Crystal  Symmetry  System  Functional  Remark  Result
K2SiO2(NH2)2  P21/c  holes  HSE06 + SOC  The holes are so heavy that they may hop rather than move in bands, which the calculation assumes  Seebeck coefficient at 300 K (doping 1e+18 per cm³) 793 μV/K; Seebeck coefficient at 300 K (doping 1e+19 per cm³) 595 μV/K; Seebeck coefficient at 300 K (doping 1e+20 per cm³) 396 μV/K; Seebeck coefficient at 300 K (doping 1e+21 per cm³) 197 μV/K
In3AlP4  P-43m  holes  r²SCAN + SOC  -  Seebeck coefficient at 300 K (doping 1e+18 per cm³) 569 μV/K; Seebeck coefficient at 300 K (doping 1e+19 per cm³) 373 μV/K; Seebeck coefficient at 300 K (doping 1e+20 per cm³) 191 μV/K; Seebeck coefficient at 300 K (doping 1e+21 per cm³) 58 μV/K
trigonal Ba₃Mg₂Cu₂P₄  P3̄m1  hole carriers  HSE06 + SOC  -  Seebeck coefficient at 300 K (doping 1e+18 per cm³) 463 μV/K; Seebeck coefficient at 300 K (doping 1e+19 per cm³) 268 μV/K; Seebeck coefficient at 300 K (doping 1e+20 per cm³) 88 μV/K; Seebeck coefficient at 300 K (doping 1e+21 per cm³) 26 μV/K
rhombohedral Cu₃VTeS₃  R3m  electrons in the conduction band  r²SCAN + SOC  The undoped crystal's own electrons and holes change the coefficient by 10 μV/K or more up to 10¹⁸ per cm³ at 600 K and up to 10¹⁹ at 900 K, and the second set's often at heavier doping and lower temperature too. Those values, of which some even have their sign reversed, hang on the gap, and on giving electrons and holes the same relaxation time. r2SCAN usually makes a gap too narrow. HSE06 gives these bands a gap of 1.56 eV  Seebeck coefficient at 300 K (doping 1e+18 per cm³) -681 μV/K; Seebeck coefficient at 300 K (doping 1e+19 per cm³) -483 μV/K; Seebeck coefficient at 300 K (doping 1e+20 per cm³) -289 μV/K; Seebeck coefficient at 300 K (doping 1e+21 per cm³) -120 μV/K
cubic caesium hexafluorotitanate  Fm3̄m  hole carriers  r²SCAN + SOC  The holes are so heavy that they may hop rather than move in bands, which the calculation assumes  Seebeck coefficient at 300 K (doping 1e+18 per cm³) 884 μV/K; Seebeck coefficient at 300 K (doping 1e+19 per cm³) 686 μV/K; Seebeck coefficient at 300 K (doping 1e+20 per cm³) 487 μV/K; Seebeck coefficient at 300 K (doping 1e+21 per cm³) 288 μV/K
cubic copper(I) nitride  Pm3̄m  hole carriers  r²SCAN + SOC  The undoped crystal's own electrons and holes change the coefficient by 10 μV/K or more up to 10¹⁸ per cm³ at 300 K, up to 10²⁰ at 600 K and up to 10²⁰ at 900 K, and the second set's often at heavier doping and lower temperature too. Those values, of which some even have their sign reversed, hang on the gap, and on giving electrons and holes the same relaxation time. r2SCAN usually makes a gap too narrow. HSE06 gives these bands a gap of 0.76 eV  Seebeck coefficient at 300 K (doping 1e+18 per cm³) 96 μV/K; Seebeck coefficient at 300 K (doping 1e+19 per cm³) 300 μV/K; Seebeck coefficient at 300 K (doping 1e+20 per cm³) 181 μV/K; Seebeck coefficient at 300 K (doping 1e+21 per cm³) 60 μV/K
Cs2BeF4  Pnma  electrons  HSE06 + SOC  -  Seebeck coefficient at 300 K (doping 1e+18 per cm³) -392 μV/K; Seebeck coefficient at 300 K (doping 1e+19 per cm³) -202 μV/K; Seebeck coefficient at 300 K (doping 1e+20 per cm³) -62 μV/K
trigonal strontium metatantalate  P3̄1m  electrons in the conduction band  r²SCAN + SOC  -  Seebeck coefficient at 300 K (doping 1e+18 per cm³) -678 μV/K; Seebeck coefficient at 300 K (doping 1e+19 per cm³) -480 μV/K; Seebeck coefficient at 300 K (doping 1e+20 per cm³) -287 μV/K; Seebeck coefficient at 300 K (doping 1e+21 per cm³) -128 μV/K
cubic perovskite CsCaBr3  Pm-3m  holes  r²SCAN + SOC  -  Seebeck coefficient at 300 K (doping 1e+18 per cm³) 655 μV/K; Seebeck coefficient at 300 K (doping 1e+19 per cm³) 458 μV/K; Seebeck coefficient at 300 K (doping 1e+20 per cm³) 268 μV/K; Seebeck coefficient at 300 K (doping 1e+21 per cm³) 114 μV/K
rhombohedral Al₃O₃(PO₄)  R3m  electrons in the conduction band  HSE06 + SOC  -  Seebeck coefficient at 300 K (doping 1e+18 per cm³) -385 μV/K; Seebeck coefficient at 300 K (doping 1e+19 per cm³) -196 μV/K; Seebeck coefficient at 300 K (doping 1e+20 per cm³) -60 μV/K
monoclinic MgZn(SO₄)₂  P2₁/c  electrons in the conduction band  HSE06 + SOC  -  Seebeck coefficient at 300 K (doping 1e+18 per cm³) -414 μV/K; Seebeck coefficient at 300 K (doping 1e+19 per cm³) -222 μV/K; Seebeck coefficient at 300 K (doping 1e+20 per cm³) -74 μV/K
monoclinic lead(IV) oxide  C2/m  electrons in the conduction band  r²SCAN + SOC  The undoped crystal's own electrons and holes change the coefficient by 10 μV/K or more up to 10¹⁸ per cm³ at 300 K, up to 10¹⁹ at 600 K and up to 10¹⁹ at 900 K, and the second set's often at heavier doping and lower temperature too. Those values hang on the gap, and on giving electrons and holes the same relaxation time. r2SCAN usually makes a gap too narrow. HSE06 gives these bands a gap of 0.77 eV  Seebeck coefficient at 300 K (doping 1e+18 per cm³) -163 μV/K; Seebeck coefficient at 300 K (doping 1e+19 per cm³) -122 μV/K; Seebeck coefficient at 300 K (doping 1e+20 per cm³) -32 μV/K
Ba2SrAl2As4  C2/m  electrons  r²SCAN + SOC  The undoped crystal's own electrons and holes change the coefficient by 10 μV/K or more up to 10¹⁸ per cm³ at 600 K and up to 10¹⁹ at 900 K, and the second set's often at heavier doping and lower temperature too. Those values hang on the gap, and on giving electrons and holes the same relaxation time. r2SCAN usually makes a gap too narrow. HSE06 gives these bands a gap of 0.76 eV  Seebeck coefficient at 300 K (doping 1e+18 per cm³) -398 μV/K; Seebeck coefficient at 300 K (doping 1e+19 per cm³) -209 μV/K; Seebeck coefficient at 300 K (doping 1e+20 per cm³) -73 μV/K
Rb2SeCl6  Fm-3m  electrons  HSE06 + SOC  -  Seebeck coefficient at 300 K (doping 1e+18 per cm³) -530 μV/K; Seebeck coefficient at 300 K (doping 1e+19 per cm³) -334 μV/K; Seebeck coefficient at 300 K (doping 1e+20 per cm³) -152 μV/K; Seebeck coefficient at 300 K (doping 1e+21 per cm³) -41 μV/K
monoclinic BaAgScS₃  P2₁/m  hole carriers  HSE06 + SOC  -  Seebeck coefficient at 300 K (doping 1e+18 per cm³) 501 μV/K; Seebeck coefficient at 300 K (doping 1e+19 per cm³) 306 μV/K; Seebeck coefficient at 300 K (doping 1e+20 per cm³) 135 μV/K; Seebeck coefficient at 300 K (doping 1e+21 per cm³) 26 μV/K
triclinic Ag₂CdZn₃Ga₂S₈  P1  hole carriers  HSE06 + SOC  -  Seebeck coefficient at 300 K (doping 1e+18 per cm³) 546 μV/K; Seebeck coefficient at 300 K (doping 1e+19 per cm³) 352 μV/K; Seebeck coefficient at 300 K (doping 1e+20 per cm³) 182 μV/K; Seebeck coefficient at 300 K (doping 1e+21 per cm³) 73 μV/K
hexagonal LiBaSb  P6₃/mmc  electrons in the conduction band  r²SCAN + SOC  The undoped crystal's own electrons and holes change the coefficient by 10 μV/K or more up to 10¹⁸ per cm³ at 900 K, and the second set's often at heavier doping and lower temperature too. Those values hang on the gap, and on giving electrons and holes the same relaxation time. r2SCAN usually makes a gap too narrow. HSE06 gives these bands a gap of 1.04 eV  Seebeck coefficient at 300 K (doping 1e+18 per cm³) -508 μV/K; Seebeck coefficient at 300 K (doping 1e+19 per cm³) -312 μV/K; Seebeck coefficient at 300 K (doping 1e+20 per cm³) -136 μV/K; Seebeck coefficient at 300 K (doping 1e+21 per cm³) -44 μV/K
rhombohedral AgAu₃S₂  R3̄m  hole carriers  r²SCAN + SOC  -  Seebeck coefficient at 300 K (doping 1e+18 per cm³) 444 μV/K; Seebeck coefficient at 300 K (doping 1e+19 per cm³) 264 μV/K; Seebeck coefficient at 300 K (doping 1e+20 per cm³) 153 μV/K; Seebeck coefficient at 300 K (doping 1e+21 per cm³) 103 μV/K
orthorhombic RbSr₄(BO₃)₃  Ama2  electrons in the conduction band  HSE06 + SOC  -  Seebeck coefficient at 300 K (doping 1e+18 per cm³) -395 μV/K; Seebeck coefficient at 300 K (doping 1e+19 per cm³) -206 μV/K; Seebeck coefficient at 300 K (doping 1e+20 per cm³) -65 μV/K
Zn2Sn2SbP3  C2  holes  r²SCAN + SOC  The undoped crystal's own electrons and holes change the coefficient by 10 μV/K or more up to 10¹⁸ per cm³ at 900 K, and the second set's often at heavier doping and lower temperature too. Those values hang on the gap, and on giving electrons and holes the same relaxation time. r2SCAN usually makes a gap too narrow. HSE06 gives these bands a gap of 1.00 eV  Seebeck coefficient at 300 K (doping 1e+18 per cm³) 374 μV/K; Seebeck coefficient at 300 K (doping 1e+19 per cm³) 199 μV/K; Seebeck coefficient at 300 K (doping 1e+20 per cm³) 97 μV/K; Seebeck coefficient at 300 K (doping 1e+21 per cm³) 42 μV/K
monoclinic diindium pentatelluride  C2/m  hole carriers  r²SCAN + SOC  The undoped crystal's own electrons and holes change the coefficient by 10 μV/K or more up to 10¹⁹ per cm³ at 900 K, and the second set's often at heavier doping and lower temperature too. Those values hang on the gap, and on giving electrons and holes the same relaxation time. r2SCAN usually makes a gap too narrow. HSE06 gives these bands a gap of 1.07 eV  Seebeck coefficient at 300 K (doping 1e+18 per cm³) 532 μV/K; Seebeck coefficient at 300 K (doping 1e+19 per cm³) 337 μV/K; Seebeck coefficient at 300 K (doping 1e+20 per cm³) 164 μV/K; Seebeck coefficient at 300 K (doping 1e+21 per cm³) 51 μV/K
InTa(PO4)2  C2/m  holes  r²SCAN + SOC  -  Seebeck coefficient at 300 K (doping 1e+18 per cm³) 732 μV/K; Seebeck coefficient at 300 K (doping 1e+19 per cm³) 534 μV/K; Seebeck coefficient at 300 K (doping 1e+20 per cm³) 337 μV/K; Seebeck coefficient at 300 K (doping 1e+21 per cm³) 150 μV/K
SrMg2Sb2  P-3m1  electrons  r²SCAN + SOC  -  Seebeck coefficient at 300 K (doping 1e+18 per cm³) -512 μV/K; Seebeck coefficient at 300 K (doping 1e+19 per cm³) -316 μV/K; Seebeck coefficient at 300 K (doping 1e+20 per cm³) -139 μV/K; Seebeck coefficient at 300 K (doping 1e+21 per cm³) -35 μV/K
tetragonal La₅GaTe₈  I4̄  electrons in the conduction band  HSE06 + SOC  -  Seebeck coefficient at 300 K (doping 1e+18 per cm³) -399 μV/K; Seebeck coefficient at 300 K (doping 1e+19 per cm³) -211 μV/K; Seebeck coefficient at 300 K (doping 1e+20 per cm³) -85 μV/K; Seebeck coefficient at 300 K (doping 1e+21 per cm³) -59 μV/K